Calculated properties

LaLuO3(111)/Cu(110)
functional: r2SCAN+rVV10
remark: an idealized interface; this method failed its lab check
inverse interface capacitance 1/Ci (ions relaxed): 1.1 m²/F
relaxed-ion EOT penalty: 0.4 angstrom

Y-for-Ti substitution at the C49-TiSi2(010)//Si(001) interface, 1.69×10¹⁴ per cm²
functional: r²SCAN
remark: the contact is strongly strained; a lone dopant may differ; an idealized interface; this method failed its lab check
energy of the interstitial configuration in the interior of silicon, measured from the primary interface site: 4.22 eV
relative energy of a dopant substituting for Ti in the 2nd atomic layer of C49-TiSi2 (main interface site = 0): 0.00 eV
relative energy of a dopant substituting for Ti in bulk C49-TiSi2 (main interface site = 0): 1.63 eV